As measured, La5Si3 (I4/mcm) has a = 7.95 Å. LAK gives La5Si3 (I4/mcm, tetragonal) a unit cell dimension a of 8.103 Å and a unit-cell edge length c of 14.391 Å.